low-density a-InGaZnO4 (ρ = 4.75 g/cm³), In atom (bonded to 5 O; 2.82 Å from the defect) at interstitial H (charge +1; as a hydroxyl; nearest metals Zn at 2.5 Å, Ga at 2.6 Å, Zn at 2.6 Å, In at 2.6 Å and In at 2.8 Å) | LAK on r²SCAN geometries (remark: such values missed their lab check, which had only other elements; a learned potential made the glass) | quadrupole coupling C_Q of ¹¹⁵In 101 MHz
bare Ru(0001), reaction MoO2Cl2 → MoOCl2* + O* (dissociative adsorption), 1.01 nm² cell | r²SCAN+rVV10 (remark: this method missed its lab check on barriers; a higher saddle may lie on the way; other bonds change too; the saddle covers only a later part of the step; the saddle may be that of another motion) | reverse barrier 0.63 eV
gaseous SbClBr2⁻, doublet, anion of: dibromochloroantimony | ωB97X-D3(BJ) | harmonic wavenumber (mode 1 of 6 in ascending order) 28 cm-1 | harmonic wavenumber (mode 2 of 6 in ascending order) 59 cm-1 | harmonic wavenumber (mode 3 of 6 in ascending order) 113 cm-1 | harmonic wavenumber (mode 4 of 6 in ascending order) 155 cm-1 | harmonic wavenumber (mode 5 of 6 in ascending order) 168 cm-1 | harmonic wavenumber (mode 6 of 6 in ascending order) 352 cm-1
CCC_ad → C2_ad + C_ad step on the Si-terminated PtSi(011) slab (bulk cell with b < a < c) | harmonic transition-state theory on optB88-vdW//rev-vdW-DF2 (remark: the same calculation in rev-vdW-DF2 missed its lab check on barriers; the barrier may be too low, as DFT didn't follow the whole path) | log10 of the backward rate constant in s⁻¹ (300 °C, per site at unit coverages) 6.4
the aqueous cleavage of the P-O bond of PH(O)(OCH2CH3)-OCH2CH3 by acid hydrolysis with H3O⁺, 3 further explicit waters, etchant at 1 mol/L, associative path | r²SCAN-D4/SMD//B3LYP-D4 (remark: this method missed its lab check; probably too high, as the hydronium must stay beside the bond) | Gibbs energy of the reactant complex relative to the separated reactants (25 °C) 14.3 kJ/mol | Gibbs energy of the first transition state relative to the separated reactants (P-O forms, 25 °C) 121.2 kJ/mol | Gibbs energy of the first intermediate relative to the separated reactants (adduct, 25 °C) 95.9 kJ/mol | Gibbs energy of the second transition state relative to the separated reactants (H transfer, 25 °C) 94.8 kJ/mol | Gibbs energy of the second intermediate relative to the separated reactants (adduct, 25 °C) 96.6 kJ/mol
interstitial H in a stack of monoclinic HfO2(010) between TiN(001) electrodes with 7.5 more O per nm², 2.1 Å from the electrode's outer plane at interface 1, 9.4×10¹³ per cm² | LAK (remark: one site in one model) | number of Bader electrons that the electrode gains from the defect 0.44 | Bader charge of the H atom 0.64 e
HfCl4 adsorbed on Si(100)-(2×1), with one Br on each dimer atom, coverage 0.85 per nm², intact | HSE06-D3//r²SCAN+rVV10 (remark: not checked against measurements) | adsorption energy (negative if bound) -0.49 eV
3C-silicon carbide, interstitial N atom (N_i), 3C polytype, charge 0, spin 1/2, about C2v symmetry, nucleus: Si with 4 C at 1.88 to 1.89 Å, 3.1 Å from the atom with the most spin, mean of 2 alike | PBEsol on HSE06 geometries (remark: the isotropic part lacks core polarization) | isotropic ²⁹Si hyperfine coupling a -7.07 MHz | axial ²⁹Si hyperfine coupling b (A∥ = a + 2b) -0.54 MHz
the gas-phase reaction EtCpH → cyclo[C(CH2)CH2CHCHCH] + CH3, EtCpH: 1-ethylcyclopentadiene | a collision-limit estimate on ωB97M(2)//PBE0-D3(BJ) with Lindemann falloff (remark: not checked against measurements) | log10 of an upper bound on the rate constant in s⁻¹ (300 °C, in 100 Pa of N2) -8.4
Cu(111) slab with a single Mo-for-Cu substitution at 2.1 Å depth | r²SCAN+rVV10 on rescaled rev-vdW-DF2 geometries (remark: the same calculation in rev-vdW-DF2 missed its lab check on pure metals) | substitution energy (Mo taken from solid Mo, Cu returned to solid Cu) 2.10 eV | segregation energy (from the like site 4.1 Å deep, negative if this site is favored) 0.08 eV
two-atom system of uncharged Si and Br in free space, lowest electronic state found, spin-unrestricted | scalar-relativistic r²SCAN | net number of unpaired spins (1.8 Å apart) 1 | net number of unpaired spins (2 Å apart) 1
a-Si3N4 with 4.3 NH2/nm² and 4.3 NH/nm², RuO4 adsorbed on a full inhibitor layer of benzenethiol (bound by PhSH + NH2* → C6H5S* + NH3; 3.4 per nm²), 1.16 nm² cell, gas at 10 Pa | transition-state theory on optB88-vdW//r²SCAN+rVV10 (remark: not checked against measurements; one patch of a glass that a learned potential made; the slab has a lower form; with estimated vibrations) | log10 of the equilibrium fractional coverage by the intact molecule, ignoring reactions (250 °C) -8.1
amorphous In-Ga-Zn-O (In:Ga:Zn = 5:1:6), O atom (bonded to 2 In and 2 Zn at 1.90 to 2.21 Å), defect-free, quenched sample 4 | r²SCAN with semicore states (remark: such values missed their lab check; a learned potential made the glass) | quadrupole coupling C_Q of ¹⁷O 1.18 MHz
amorphous In-Ga-Zn oxide (In:Ga:Zn = 2:1:2), Zn atom (bonded to 4 O; 2.83 Å from the defect) at interstitial H (charge -1; as H on metal; nearest metals Zn at 1.6 Å, In at 2.0 Å, Zn at 2.8 Å, Zn at 3.5 Å and Zn at 3.6 Å) | HSE06 on r²SCAN geometries (remark: such values missed their lab check; a learned potential made the glass; usually not the lowest form at this charge) | quadrupole coupling C_Q of ⁶⁷Zn 37.8 MHz
polar o-HfO2 (Pca2_1) with a cation sublattice that is 6.25% Mo and 3.12% vacant, the vacancies compensating the Mo, stress-free, one quasi-random Hf29Mo2O64 cell | r2SCAN (remark: not checked against measurements) | Hill bulk modulus 162 GPa | Hill shear modulus 99 GPa
the reaction CH2NH* → CH2* + NH* on Si-terminated NbSi2(10-12) | harmonic transition-state theory on rev-vdW-DF2 (remark: this method missed its lab check on barriers; the surface itself rearranges) | log10 of the forward rate constant in s⁻¹ (200 °C) 4.5 | log10 of the forward rate constant in s⁻¹ (300 °C) 6.0 | log10 of the forward rate constant in s⁻¹ (400 °C) 7.2 | log10 of the backward rate constant in s⁻¹ (300 °C, per site at unit coverages) -4.2 | log10 of the reaction probability per collision from the gas (300 °C) 0.0